Simulation summary

r²SCAN+rVV10 predicts that ordered InTe₀.₅S₀.₅ in R3m (temperature: 300) has a τ_4ph⁻¹/τ_tot⁻¹ for heat-carrying modes (r2SCAN-BTE, T = 300 K) of 13 % and a phonon MFP at 50% of cumulative κL at 300 K from the Boltzmann transport equation with r2SCAN of 60.3 nm.